formula  symmetry  system  functional  ionization energy [eV]
Ba₂TlPCl₂  #187  (112̄0) facet, film thickness 6.7 Å  PBE0@PBE  3.41
ZnAlNO  Pca21  (100) surface, 13.7 Å film  GGA-PBEsol  5.63
Ba₅Bi₂O₂  #12  (010) facet, film thickness 11.1 Å  PBEsol+D3  1.55
RaF2  Fm-3m  (110) surface, 11.2 Å film  TASK  6.34
ZnMoN₂  #186  (112̄0) facet, film thickness 4.3 Å  r²SCAN  4.76
double perovskite Sr₂LuNbO₆  -  (010) facet, film thickness 11.6 Å  r²SCAN  5.77
PbSn₂Te₃  #71  (010) facet, film thickness 9.5 Å  HSE  4.44
Pb₄SnS₂Se₃  #8  (010) facet, film thickness 6.4 Å  HSE  4.71